{"compound": "tetragonal Ca2O4V", "space_group": "No. 139", "method": "DFT-PBEsol", "formation energy [eV per atom]": -2.90}
{"compound": "BaP3", "space_group": "P21/c", "method": "vdW-DF-C09", "formation energy [eV per atom]": -0.76}
{"compound": "tetragonal Al4Fe5In", "space_group": "No. 123", "method": "DFT (LDA)", "density of states within about 0.2 eV of the Fermi level [states/eV per atom]": 1.208, "spin polarisation near the Fermi level [%]": -56.99, "largest spin moment on one atom [μB]": 1.762}
{"compound": "trigonal CdCsF6Li", "space_group": "No. 163", "method": "PET-MAD-S 1.6 (machine-learned potential)", "volume [Å³ per atom]": 18.2}
{"compound": "monoclinic BiBrSe", "space_group": "No. 11", "method": "PBE0", "onset of strong absorption (10 per μm) [eV]": 3.752, "reflectance at 589 nm [%]": 22.85, "refractive index at 589 nm": 2.832, "extinction coefficient at 589 nm": 0.000, "refractive index at 193 nm": 1.510, "extinction coefficient at 193 nm": 2.848}
{"compound": "SnTe2", "space_group": "Pa-3", "system": "+3% biaxial strain in the (111) plane", "method": "DFT-r2SCAN", "lattice constant a [Å]": 7.638, "density [g/cm³]": 5.597, "mean distance to the nearest neighbour [Å]": 2.921, "shortest distance from Sn to its first shell of neighbours [Å]": 3.196, "longest distance from Sn to its first shell of neighbours [Å]": 3.273, "strain normal to the (111) plane [%]": -4.756}
{"compound": "rhombohedral Sb4Te3", "space_group": "No. 166", "system": "[11-20] axis strained by -4.5%, remaining dimensions unchanged", "method": "DFT-HSE06", "computed band gap [eV]": 0.00}
{"compound": "tetragonal AuCaGa2Pd", "space_group": "No. 119", "system": "under 2.5 GPa", "method": "DFT-r2SCAN", "computed band gap [eV]": 0.00}
{"compound": "monoclinic Pb5Se6Sr", "space_group": "No. 12", "method": "PET-OMat-S (machine-learned potential)", "bulk modulus [GPa]": 47}
{"compound": "Pt5GaAs", "space_group": "P4/mmm", "method": "OFR2", "volume [Å³ per atom]": 15.6}
{"compound": "Li2GeCl4", "space_group": "I4/mmm", "system": "on the lattice of Li2GeBr4", "method": "BEEF-vdW", "hole mass (harmonic mean over directions) [m_e]": 0.432}
{"compound": "body-centered tetragonal In", "method": "TM", "density of states within about 0.4 eV of the Fermi level [states/eV per atom]": 0.435}